Calculated properties

formula; case; theory; remark; result
In vacancy close to the In₀.₅Ga₀.₅As(110)/Al₂O₃ interface; interface 2 (lower In₀.₅Ga₀.₅As (110) vs Al₂O₃), 7.0 Å into In₀.₅Ga₀.₅As, site with 4 As bonds; HSE06; "one site in one model; this method missed its lab check"; "U_eff = E(q+1) + E(q−1) − 2E(q) at q = -1 0.14 eV; U_eff = E(q+1) + E(q−1) − 2E(q) at q = -2 0.13 eV"
P-on-In defect near the interface of Al₂O₃ on an In-terminated InP(001) substrate; 0.9 Å deep in InP, measured from interface 1 (upper cation-terminated (001) face of InP against Al₂O₃), 2 O + 2 P neighbours; TASK; "one site in one model; includes a wider rearrangement of the stack; not converged with the cell's size; a charge may be bound only by the small cell; the same calculation in HSE06 missed its lab check"; U_eff = E(q+1) + E(q−1) − 2E(q) at q = 0 1.29 eV
Ni on Si's site near the interface of pseudomorphic Si0.75Ge0.25 on Si(001); 2.1 Å deep in Si₀.₇₅Ge₀.₂₅, measured from interface 1, 4-fold coordinated by Si; r2SCAN; one site in one model; "U_eff = E(q+1) + E(q−1) − 2E(q) at q = 0 0.43 eV; U_eff = E(q+1) + E(q−1) − 2E(q) at q = -1 0.37 eV"
Ga_Hf defect near the interface between amorphous HfO₂ and the amorphous InGaZn₄O₇ beneath it; 6.0 Å from interface 2 in a-HfO₂, coordinated by 6 O; HSE06; "one site in one model; involves a charge at which the stack's own anions bond to each other; a charge may be bound only by the small cell; this method missed its lab check"; "U_eff = E(q+1) + E(q−1) − 2E(q) at q = +1 2.14 eV; U_eff = E(q+1) + E(q−1) − 2E(q) at q = 0 -0.90 eV"
a W vacancy near the interface of h-BN on monolayer WSe2; 3.2 Å into the monolayer WSe2 from interface 2, at a site bonded to 6 Se; r2SCAN+rVV10; "one site in one model; includes a wider rearrangement of the stack; the carrier is trapped on other atoms nearby; not converged with the cell's size; the same calculation in HSE06 missed its lab check"; "U_eff = E(q+1) + E(q−1) − 2E(q) at q = 0 0.67 eV; U_eff = E(q+1) + E(q−1) − 2E(q) at q = -1 0.62 eV; U_eff = E(q+1) + E(q−1) − 2E(q) at q = -2 0.64 eV"
interstitial O near the interface of SiO₂ on the polar faces of Al₀.₂₅Ga₀.₇₅N; 2.4 Å into the Al0.25Ga0.75N from interface 2, the N face, (000-1), of Al0.25Ga0.75N against SiO2, bonded to 2 Al + 2 Ga at charge +2, bonded to 2 Al + 1 Ga at charge -2; HSE06; "one site in one model; includes a wider rearrangement of the stack; not converged with the cell's size; an unsure charge correction; this method missed its lab check"; U_eff = E(q+1) + E(q−1) − 2E(q) at q = -1 -1.05 eV
interstitial Si near the interface of Si4O5N2 on Si(001); 1.6 Å into the Si from interface 1, bonded to 1 N + 1 O + 1 Si at charge +2, bonded to 2 Si at charge -1; TASK; "one site in one model; the defect moves or rebonds away from this site; its depth differs with its charge; the same calculation in HSE06 missed its lab check"; "U_eff = E(q+1) + E(q−1) − 2E(q) at q = +1 -1.29 eV; U_eff = E(q+1) + E(q−1) − 2E(q) at q = 0 3.07 eV"
regular Si atom (as a self-trapping site) near the interface of amorphous HfO2 on amorphous SiO2; 2.2 Å from interface 1 in a-SiO₂, coordinated by 4 O; HISS; "one site in one model; the same calculation in HSE06 missed its lab check"; U_eff = E(q+1) + E(q−1) − 2E(q) at q = -1 -0.40 eV
V_O near the interfaces of a Hf₀.₅Zr₀.₅O₂/SiO₂ bilayer on Si(001); 4.6 Å into the amorphous Hf0.5Zr0.5O2 from interface 2, the first interface of SiO2 with Hf0.5Zr0.5O2, at a site bonded to 2 Hf + 1 Zr; r2SCAN; "one site in one model; a nearby site is lower; a lower state of another sort isn't counted; not converged with the cell's size; a lower structure may be missing; the same calculation in HSE06 missed its lab check"; U_eff = E(q+1) + E(q−1) − 2E(q) at q = +1 0.01 eV
near-interface Ga vacancy, Si₃N₄ on the polar faces of Al₀.₂₅Ga₀.₇₅N; 5.8 Å into the Al₀.₂₅Ga₀.₇₅N from interface 1, the metal face, (0001), of Al₀.₂₅Ga₀.₇₅N against Si₃N₄, site bonded to 4 N; HISS; "one site in one model; the same calculation in HSE06 missed its lab check"; "U_eff = E(q+1) + E(q−1) − 2E(q) at q = -1 0.59 eV; U_eff = E(q+1) + E(q−1) − 2E(q) at q = -2 0.49 eV"
N_O defect near the interface between amorphous Al₂O₃ and the amorphous InGaZnO₄ beneath it; 5.2 Å from interface 2 in a-Al₂O₃, coordinated by 3 Al; TASK; "one site in one model; a nearby site is lower; a lower state of another sort isn't counted; includes a wider rearrangement of the stack; not converged with the cell's size; an unsure charge correction; the same calculation in HSE06 missed its lab check"; "U_eff = E(q+1) + E(q−1) − 2E(q) at q = +4 1.71 eV; U_eff = E(q+1) + E(q−1) − 2E(q) at q = +3 -1.22 eV"
Si vacancy near the SiO₂/Si₀.₅Ge₀.₅(001) interface (Si₀.₅Ge₀.₅ strained to Si); 7.9 Å into Si₀.₅Ge₀.₅ from interface 1, local environment 2 Ge + 2 Si; r2SCAN; "one site in one model; the defect moves or rebonds away from this site; the same calculation in HSE06 missed its lab check"; "U_eff = E(q+1) + E(q−1) − 2E(q) at q = -2 0.48 eV; U_eff = E(q+1) + E(q−1) − 2E(q) at q = -3 0.17 eV"
an O vacancy near the interface of amorphous La2O3 on amorphous SiO2; 1.5 Å into the amorphous SiO2 from interface 2, at a site bonded to 1 La + 2 Si; r2SCAN; "one site in one model; includes a wider rearrangement of the stack; not converged with the cell's size; the same calculation in HSE06 missed its lab check"; U_eff = E(q+1) + E(q−1) − 2E(q) at q = +1 0.42 eV
an O vacancy near the interface of amorphous Y2O3 on amorphous SiO2; 4.3 Å into the amorphous SiO2 from interface 1, at a site bonded to 2 Si; HSE06; "one site in one model; not converged with the cell's size; this method missed its lab check"; U_eff = E(q+1) + E(q−1) − 2E(q) at q = +1 -2.20 eV
vacant O site near the interface between SiO₂ and relaxed Si₀.₂₅Ge₀.₇₅(001); 1.5 Å from interface 1 in a-SiO₂, coordinated by 2 Si; r2SCAN; "one site in one model; not converged with the cell's size; the same calculation in HSE06 missed its lab check"; U_eff = E(q+1) + E(q−1) − 2E(q) at q = +1 -1.49 eV
Al vacancy near the interface of Al₀.₂₅Ga₀.₇₅N strained in-plane to the GaN(0001) lattice; in Al₀.₂₅Ga₀.₇₅N, 1.0 Å from interface 2 (GaN (000-1), N face, against Al₀.₂₅Ga₀.₇₅N), 4 N neighbours; HSE06; "one site in one model; a broken-symmetry spin state; this method missed its lab check"; U_eff = E(q+1) + E(q−1) − 2E(q) at q = 0 0.69 eV
N dopant at the O site of amorphous Ga-Zn-O with cation ratio Ga:Zn = 1:5; O site originally coordinated by four Zn atoms at 1.85, 1.94, 2.02 and 2.44 Å; HSE06 (relaxed in HSE06); "a learned potential made the glass; not checked against measurements, and a related check on crystals missed; one site in one model; includes a lasting rearrangement of the glass"; U_eff -0.23 eV
Ga on Hf's site near the interface of amorphous HfO2 on amorphous In3GaZn2O8; 1.2 Å into the amorphous HfO2 from interface 2, at a site bonded to 6 O; TASK; "one site in one model; involves a charge at which the stack's own anions bond to each other; the same calculation in HSE06 missed its lab check"; U_eff = E(q+1) + E(q−1) − 2E(q) at q = 0 -0.20 eV
V_O near the interfaces of a ZrO₂/SiO₂ bilayer on Si(001); 2.7 Å into amorphous SiO₂ from interface 3 (second SiO₂/ZrO₂ interface), site bonded to 1 Si and 1 Zr; r2SCAN; "one site in one model; includes a wider rearrangement of the stack; the same calculation in HSE06 missed its lab check"; U_eff = E(q+1) + E(q−1) − 2E(q) at q = +1 0.19 eV
H_i near HfO₂/In-terminated InP(001); 1.3 Å into the InP from interface 2, the lower cation-terminated (001) face of InP against HfO2, bonded to 1 O at charge +1, bonded to 1 Hf + 1 In at charge -1; r2SCAN; "one site in one model; its depth differs with its charge; the same calculation in HSE06 missed its lab check"; U_eff = E(q+1) + E(q−1) − 2E(q) at q = 0 -2.27 eV
interstitial H near the interface of HfO2/SiO2 on Si(001) (model 2); 0.6 Å into the Si from interface 4, the lower (001) face of Si against SiO2, bonded to 1 O at charge +1, bonded to 1 Hf + 1 Si at charge -1; HISS; "one site in one model; its depth differs with its charge; the same calculation in HSE06 missed its lab check"; U_eff = E(q+1) + E(q−1) − 2E(q) at q = 0 -1.70 eV
O interstitial near the Al₂SiO₅/GaN(0001) interface; 1.3 Å into the GaN from interface 2, the N face, (000-1), of GaN against Al2SiO5, bonded to 4 Ga at charge +2, bonded to 3 Ga at charge -2; TASK; "one site in one model; includes a wider rearrangement of the stack; the defect moves or rebonds away from this site; its depth differs with its charge; the same calculation in HSE06 missed its lab check"; U_eff = E(q+1) + E(q−1) − 2E(q) at q = +1 -0.71 eV
a Ga vacancy near the interface of pseudomorphic Al0.5Ga0.5N on GaN(0001); 4.2 Å into the GaN from interface 2, the N face, (000-1), of GaN against Al0.5Ga0.5N, at a site bonded to 4 N; TASK; "one site in one model; a broken-symmetry spin state; the same calculation in HSE06 missed its lab check"; U_eff = E(q+1) + E(q−1) − 2E(q) at q = 0 0.80 eV
a Si vacancy near the interface of SiO2 on Si0.75Ge0.25(001) strained to Si; 0.9 Å into the Si0.75Ge0.25 from interface 1, at a site bonded to 2 O + 2 Si; HSE06; "one site in one model; the defect moves or rebonds away from this site; includes a wider rearrangement of the stack; its rebonding leaves an atom further out short of a bond; not converged with the cell's size; this method missed its lab check"; U_eff = E(q+1) + E(q−1) − 2E(q) at q = -1 0.42 eV
S on O's site near the interface of amorphous Al2O3 on monolayer MoS2; 3.6 Å into the amorphous Al2O3 from interface 1, at a site bonded to 3 Al; TASK; "one site in one model; includes a wider rearrangement of the stack; not converged with the cell's size; the same calculation in HSE06 missed its lab check"; U_eff = E(q+1) + E(q−1) − 2E(q) at q = +1 -0.52 eV
oxygen interstitial close to the amorphous SiO₂/amorphous InGaZnO₄ interface; site 4.7 Å deep on the a-InGaZnO₄ side of interface 1, coordination 1 Ga + 1 In + 1 O for q = +2, 2 Ga + 2 In for q = -2; TASK; "one site in one model; includes a wider rearrangement of the stack; the defect moves or rebonds away from this site; not converged with the cell's size; the same calculation in HSE06 missed its lab check"; U_eff = E(q+1) + E(q−1) − 2E(q) at q = -1 -0.87 eV
near-interfacial V_Ge center in a GeO₂-on-Ge(001) stack; d = 0.1 Å from interface 2 into a-GeO₂, first shell 1 Ge / 3 O; TASK; "one site in one model; includes a wider rearrangement of the stack; the carrier is trapped on other atoms nearby; not converged with the cell's size; the same calculation in HSE06 missed its lab check"; U_eff = E(q+1) + E(q−1) − 2E(q) at q = +1 -0.96 eV
O vacancy near the interface of nitrided SiO2 on 4H-SiC(11-20); 5.3 Å from interface 1 in a-SiO₂, coordinated by 2 Si; r2SCAN; "one site in one model; the same calculation in HSE06 missed its lab check"; U_eff = E(q+1) + E(q−1) − 2E(q) at q = +1 -0.82 eV
near-interface N vacancy in Si₃N₄/Si(111); 3.2 Å from interface 1 in a-Si₃N₄, coordinated by 3 Si; TASK; "one site in one model; the same calculation in HSE06 missed its lab check"; U_eff = E(q+1) + E(q−1) − 2E(q) at q = 0 0.60 eV
interstitial O near the interface of Al2O3 on Si(001); 0.6 Å into the Si from interface 2, the lower (001) face of Si against Al2O3, bonded to 2 Si at charge 0, bonded to 2 Al at charge -2; HISS; "one site in one model; not converged with the cell's size; its depth differs with its charge; the same calculation in HSE06 missed its lab check"; U_eff = E(q+1) + E(q−1) − 2E(q) at q = -1 -1.66 eV
near-interfacial V_Si center in a SiO₂-on-Si(111) stack; site bonded to 1 O + 3 Si, 0.9 Å into Si from interface 1; TASK; "one site in one model; includes a wider rearrangement of the stack; the carrier is trapped on other atoms nearby; its rebonding leaves an atom further out short of a bond; a broken-symmetry spin state; the same calculation in HSE06 missed its lab check"; U_eff = E(q+1) + E(q−1) − 2E(q) at q = -1 0.71 eV
P on In's site near the interface of pseudomorphic In0.5Ga0.5As on InP(001); 1.0 Å into the InP from interface 1, at a site bonded to 2 As + 2 P; r2SCAN; "one site in one model; the same calculation in HSE06 missed its lab check"; "U_eff = E(q+1) + E(q−1) − 2E(q) at q = +1 0.20 eV; U_eff = E(q+1) + E(q−1) − 2E(q) at q = 0 0.54 eV; U_eff = E(q+1) + E(q−1) − 2E(q) at q = -1 0.16 eV"